## Ga3AlS4Se2 [Cm]
r2SCAN-L results
E_mix (ref. Ga2S2Se and Al2S2Se, both I41md): 1.144 meV atom⁻¹